Calculations on polar orthorhombic (Pca21) Hf$_{0.5}$Zr$_{0.5}$O$_{2}$ with Gd on 12.5% of the cation sites and compensating vacancies on 3.12% of the O sites ((001) thin film under -2% epitaxial strain, equal biaxial, one Hf$_{14}$Zr$_{14}$Gd$_{4}$O$_{62}$ SQS supercell, single-domain, Cartesian 1 along the longest lattice vector of the polar cell, 3 along +P with fluorite as the zero of polarization) with r2SCAN+rVV10 (remark: not checked against measurements) yield a piezoelectric constant d33,f of a clamped film (along its normal) of -1.08 pm/V.

Calculations on near-interface oxygen vacancy in a-ZrO$_{2}$/a-Al$_{2}$O$_{3}$ (1.9 Å into the amorphous Al2O3 from interface 1, total charge +1, reaction: H in the O vacancy → the vacancy + H on a nearby anion) with HISS (remark: one path at one site in one model; the reactants have a lower arrangement; not checked against measurements) yield a forward barrier of 2.40 eV.

With r2SCAN+rVV10, we obtain for 12.5% Ge-substituted polar orthorhombic ZrO$_{2}$ (space group Pca21), clustered dopant configuration (no external stress, supercell composition Zr$_{28}$Ge$_{4}$O$_{64}$) (remark: not checked against measurements; uncertain, as one strain is very soft) a Hill bulk modulus of 197 GPa and a Hill shear modulus of 88 GPa.

With HSE06 on r2SCAN geometries, we obtain for the C vacancy at the C core of the Lomer edge dislocation in SiC (F-43m) (Burgers vector 1/2⟨110⟩, line along ⟨110⟩, glide plane (001), core structure: 5/7 ring, one defect per 12.3 Å of line) (remark: the same calculation in r2SCAN missed its lab check in Si; the crystal between the cell's cores is strongly sheared) a binding energy to the dislocation (positive if they attract, Fermi level 0.34 eV above the valence band) of 1.46 eV and a binding energy to the dislocation (positive if they attract, Fermi level 2.18 eV above the valence band) of 2.14 eV.

Calculations on CH$_{2}$CNH surface species on a RuAl(100) slab with aluminum termination with detailed balance with unit sticking on r2SCAN+rVV10//rev-vdW-DF2 (remark: the same calculation in rev-vdW-DF2 missed its lab check on binding energies) yield a log10 of the desorption rate constant in s⁻¹ (200 °C) of -6.6, a log10 of the desorption rate constant in s⁻¹ (300 °C) of -2.3 and a log10 of the desorption rate constant in s⁻¹ (400 °C) of 0.7.

With DFT (PBEsol), we obtain for random substitution of hafnium by aluminum in HfN (Fm$\bar{3}$m, No. 225) (5.8 defects per 100 lattice sites, i.e. 12% of the Hf sublattice) a root-mean-square displacement of the atoms from their lattice sites of 0.08 Å and a largest principal strain against the perfect crystal at equal volume (in any cell, uncertain by up to 2 points) of 0.2 %.

With r2SCAN meta-GGA, we obtain for the N$_{2}$ interstitial in melt-quenched amorphous InGaZnO$_{4}$ (quench rate: 3 K/ps) (at a site beside a void where it rests at charge 0 as an N2 molecule, with N bonded to Zn at 2.18 Å, and N bonded to In at 2.42 Å, Fermi level at the conduction band minimum, against N2 gas) (remark: a learned potential made the glass; not checked against measurements; without dispersion; one site in one model) a formation energy (charge 0) of 1.14 eV.

With transition-state theory on r2SCAN+rVV10, we obtain for the reaction MoCl5 → MoCl5* (between the inhibitors) at a full inhibitor layer of acetylacetone (enol) (bound by Hacac → C5H7O2* + ½ H2; 2.5 per nm²) on clean (0001) surface of ruthenium (1.57 nm² surface unit cell, gas-phase pressure of 10 Pa) (remark: not checked against measurements; from a constrained structure, not a true saddle; the adsorbed precursor is ionized, so this holds only at about one per cell; the inhibitors move aside, over an unknown barrier; the top may be a constrained point on the way into the layer; with estimated vibrations) a log10 of the prefactor of the reaction from the adsorbed state in s⁻¹ (400 °C) of 12.4 and a log10 of the rate constant of the reaction from the adsorbed state in s⁻¹ (400 °C) of 7.9.

With r2SCAN-D4//ωB97X-D3(BJ), we obtain for the gas-phase ion-pair formation e⁻ + SiOI → SiO⁺ + I⁻ + e⁻ (remark: not checked against measurements) a thermochemical threshold energy at 0 K of 9.25 eV.

Calculations on the reaction NH2* + BuSH → SBu* + NH3 (BuSH = butanethiol) on aminated (001) surface of monoclinic HfO$_{2}$ with bridging NH$_{2}$ and OH densities of 3.8 and 3.8 nm⁻², respectively (in-plane cell area 1.06 nm²) with ωB97M-V//r2SCAN+rVV10 (remark: not checked against measurements; the slab has a lower form) yield a reaction energy (from the separated reactants to the adsorbed products) of -0.62 eV, a reaction energy (from the separated reactants to the separated products) of -0.08 eV, a reaction energy (from the separated reactants to the separated products, with the surface annealed) of -0.25 eV and a desorption energy of the gaseous product of 0.54 eV.

With r2SCAN meta-GGA, we obtain for a Zn atom (neighbours O at 1.94, 1.97, 2.01 and 2.08 Å; nearest metal Zn at 2.86 Å; 4.21 Å from the defect) at interstitial H (charge 0; as H on metal; nearest metals Zn at 1.7 Å, Zn at 1.8 Å, Zn at 3.0 Å, Zn at 3.2 Å and Zn at 3.3 Å) in non-crystalline Ga-Zn oxide of metal composition Ga:Zn = 1:5 (remark: a learned potential made the glass; this form is never the stable one in HSE06) a net s spin on the atom (in its PAW sphere) of -0.002 electrons, a net p spin on the atom (in its PAW sphere) of 0.000 electrons and a net d spin on the atom (in its PAW sphere) of 0.006 electrons.

With PBEsol on r2SCAN geometries, we obtain for dissolved W in Ta2N (P-31m) (rich limits set by the pure elements or spontaneous vacancies, ignoring other compounds) (remark: the same calculation in r2SCAN missed its lab check) an equilibrium activation energy of diffusion by Ta vacancies, from its most stable site (Ta-rich) of 6.38 eV and an equilibrium activation energy of diffusion by Ta vacancies, from its most stable site (N-rich) of 4.80 eV.

With HSE06-D3(BJ)//r2SCAN+rVV10, we obtain for a neutral Ga atom on Si's site in clean Si(001)-2×1, strained by −1.5% in its plane (2.29 nm² cell) (remark: r2SCAN+rVV10 missed its lab check; includes a rearrangement of the surface; its electronic state is in doubt; may include the trapping of the dopant's carrier) a segregation energy from the ninth atomic layer to the fourth atomic layer (between the dimer rows) (negative if favourable) of -0.36 eV and a segregation energy from the ninth atomic layer to the fourth atomic layer (under a dimer row) (negative if favourable) of -0.27 eV.

With transition-state theory on r2SCAN+rVV10, we obtain for the reaction O-H* + Ru(PhEt)(Et-chd) → O-Ru(Et-chd)(PhEt·H)* (Ru(PhEt)(Et-chd) = (1-ethyl-1,4-cyclohexadiene)(ethylbenzene)ruthenium) on non-crystalline SiO$_{2}$ with 4.1 surface OH groups per square nanometer (1.45 nm² surface unit cell, gas-phase pressure of 10 Pa) (remark: this method missed its lab check on sticking probabilities; a lower path may exist; an approximate top, which may be no true saddle; one patch of a glass that a learned potential made; the adsorbed and transition states count from slightly different forms of the surface; the slab has a lower form; with estimated vibrations) a log10 of the prefactor of the reaction from the adsorbed state in s⁻¹ (250 °C) of 12.7 and a log10 of the rate constant of the reaction from the adsorbed state in s⁻¹ (250 °C) of 0.5.

Calculations on a substitutional W impurity at the Ti site in TiSi$_{2}$ (Fddd, No. 70) (rich limits from the elemental reference phases or the onset of spontaneous vacancy formation, neglecting secondary compound phases) with optB86b-vdW on r2SCAN geometries (remark: not checked against measurements) yield a solution energy (Ti-rich, W from bulk W) of 0.58 eV and a solution energy (Si-rich, W from bulk W) of -1.07 eV.

With PBE0-D3(BJ), we obtain for the gas-phase reaction B(NMe2)(OiPr)2 → B(NMe2)(OiPr) + OiPr a B-O distance to the leaving ligand in the reactant of 1.380 Å, a total Wiberg-Mayer bond order to the leaving ligand of 1.03, a relaxed force constant of the bond that breaks of 535 N/m, a Bader charge on the leaving ligand in the reactant of -0.81 e and an electronic dissociation energy to unrelaxed fragments of 544 kJ/mol.

Calculations on gaseous B(CF3)Cl2 (name: dichloro(trifluoromethyl)borane) with PBE0-D3(BJ)//ωB97X-D3(BJ) (remark: not checked against measurements) yield a vertical electron affinity of 0.62 eV, an adiabatic electron affinity of 1.16 eV and an anion vertical detachment energy of 2.12 eV.

Calculations on an O atom (of a hydroxyl; neighbours Ga at 1.89 Å (which has 4 O), Zn at 2.10 Å (4 O); H at 0.970 Å; 0.97 Å from the defect) at interstitial H (charge +1; as a hydroxyl; nearest metals Ga at 2.3 Å, Zn at 2.4 Å, Ga at 3.3 Å, Zn at 3.3 Å and Zn at 3.4 Å) in non-crystalline In–Ga–Zn oxide with [In]:[Ga]:[Zn] = 1:3:2 (1 eV broadening applied, energy calibrant: measured ZnO peak) with LAK with a full core hole on r2SCAN geometries (remark: not checked against measurements; a learned potential made the glass) yield a peak cross-section of the O K-edge absorption (1st of 2 peaks) of 1.84 Mb and a peak cross-section of the O K-edge absorption (2nd of 2 peaks) of 0.49 Mb.

Calculations on a Ta interstitial defect in C-type Y$_{2}$O$_{3}$ with r2SCAN meta-GGA yield a distance from the Ta atom to its nearest neighbour, O (charge +5) of 1.98 Å, a distance from the Ta atom to its nearest neighbour, O (charge +4) of 2.04 Å, a distance from the Ta atom to its nearest neighbour, O (charge +3) of 2.12 Å, a distance from the Ta atom to its nearest neighbour, O (charge +2) of 2.21 Å, a distance from the Ta atom to its nearest neighbour, O (charge +1) of 2.25 Å and a distance from the Ta atom to its nearest neighbour, O (charge 0) of 2.28 Å.

Calculations on the etch step *W + *Cl → WCl(g) (the W is an adatom, and takes Cl from the terrace) on Cl-covered W(110) (0.9 Cl atoms per nm² on the terrace) (1.13 nm² slab cell) with RPBE//r2SCAN+rVV10 (remark: not checked against measurements; a higher saddle may lie on the way; the open-shell product is less sure) yield an overall barrier (largest rise from any state to a later one, desorption included) of 6.06 eV.

With RPBE ΔSCF on r2SCAN+rVV10 geometries, we obtain for a surface Cu atom (bonded to 9 Cu, and to Br of the adsorbate; level with the adsorbate-free surface's top heavy atom; one of 4 alike) beside intact adsorbed ZrBr4 on pristine copper (111) substrate (adsorption density 1.14 nm⁻²) (remark: its lab check passed, but had no case like this) a core-level Cu 2p3/2 binding energy (from the Fermi level, calibrated to one measured line) of 932.62 eV and a core-level Cu 2p3/2 binding-energy shift (relative to the substrate's own line) of -0.19 eV.

Calculations on aqueous [TaOF3(OH)2]²⁻ (octahedral, singlet) with ωB97M-V/SMD//B3LYP-D4 with no outer waters yield a lowest Wiberg bond order from Ta to F of 0.41, a highest Wiberg bond order from Ta to F of 0.55, a Wiberg bond order from Ta to oxo of 1.55 and a Wiberg bond order from Ta to hydroxide of 0.72.

Calculations on W replacing Si at the (112)[1$\bar{1}$0] STGB in C11b WSi$_{2}$ (Si-site substitution 2.8 Å off the boundary plane, one antisite per 0.82 nm² of boundary) with r2SCAN meta-GGA (remark: not checked against measurements) yield a segregation energy from a substitutional site in bulk WSi2 (negative if bound) of -1.50 eV.

With a collision-limit estimate on ωB97M-V//PBE0-D3(BJ), we obtain for the gas-phase reaction SnMe3(hmds) → SnMe3 + hmds (hmds: bis(trimethylsilyl)amido) (remark: not checked against measurements) a log10 of an upper bound on the high-pressure rate constant in s⁻¹ (200 °C) of -17.6, a log10 of an upper bound on the high-pressure rate constant in s⁻¹ (300 °C) of -10.9 and a log10 of an upper bound on the high-pressure rate constant in s⁻¹ (400 °C) of -6.2.

With rev-vdW-DF2, we obtain for gaseous Ru3(CO)12 (from the crystal with space group P21/c, 4 formula units per primitive cell) a dipole moment of 0.01 D, a lowest harmonic wavenumber of 26 cm-1, a mean Ru-C bond length of 1.929 Å and a mean Ru-Ru bond length of 2.864 Å.

Calculations on an interstitial Mo atom in organosilicate glass (SiCOH) with CH3:Si = 1:1 (charge state +1, E$_{F}$ at midgap, averaged over the lowest-energy site of each cell) with r2SCAN+rVV10 on r2SCAN geometries (remark: not checked against measurements; the glass is a bond-switching model) yield a solution energy (against bulk Mo) of 4.55 eV and a solution energy (against a free Mo atom) of -1.43 eV.

Calculations on SiH$_{3}$Cl* decomposition to SiH$_{3}$* + Cl* over Ni/Si-terminated NiSi(111) with 2.6 atoms/nm² of predeposited silicon (slab cell with a surface area of 1.16 nm²) with RPBE//rev-vdW-DF2 (remark: the path may rise further; only an estimate, as no saddle converged) yield a reverse activation barrier from the separately adsorbed products of 1.56 eV and an energy of the transition state relative to the gas-phase reactant of 0.95 eV.

With rev-vdW-DF2//r2SCAN+rVV10, we obtain for AlN(10-10), with one NH2 on each top Al and one H on each top N, after adsorbing 6.5 HF per nm² (0.93 nm² cell) a shift of the vacuum level from the unmodified surface (against the potential deep in the slab) of -0.01 eV.

With DFT (PBEsol), we obtain for a Na interstitial defect in zinc-blende BN (in the most stable geometry along its diffusion pathway) (remark: not checked against measurements) an isotropic principal value of the elastic dipole (positive if it expands the crystal) (charge +1, Fermi level at the valence band top) of 32.1 eV.

Calculations on one Ni atom on free-standing graphene with a divacancy whose 4 rim atoms each carry one H (at its deepest site) with r2SCAN+rVV10 yield a distance from the sheet's mid-plane of 0.26 Å, a Bader charge of Ni of 0.59 e, a Hirshfeld moment of Ni of 0.00 μB, a net spin moment of 0 μB, a shortest Ni-H distance of 1.64 Å and a shortest Ni-C distance of 1.92 Å.

Calculations on polar orthorhombic (Pca21) HfO2 with Zr on 50% of the cation sites, with the dopants filling adjacent cation planes in turn, normal to the polar phase's a axis (stress-free, Hf16Zr16O64 cell, single domain, axis 1 the long one and 3 along the polarization as counted from fluorite) with DFT-LDA (remark: not checked against measurements) yield an elastic constant C11 of 419 GPa, an elastic constant C22 of 406 GPa, an elastic constant C33 of 387 GPa, an elastic constant C23 of 137 GPa, an elastic constant C13 of 133 GPa and an elastic constant C12 of 171 GPa.

With r2SCAN meta-GGA, we obtain for an O atom (bonded to 1 In, 1 Ga and 2 Zn; 2.88 Å from the defect) at an O vacancy (charge 0; the missing O was bonded to 2 In and 2 Zn; nearest metals Zn at 1.6 Å, In at 1.7 Å, In at 2.4 Å, Zn at 2.4 Å and Zn at 3.7 Å) in amorphous In-Ga-Zn oxide (In:Ga:Zn = 2:1:3) (remark: such values missed their lab check; a learned potential made the glass) a quadrupole coupling C_Q of ¹⁷O of -3.46 MHz and a field-gradient asymmetry η of 0.49.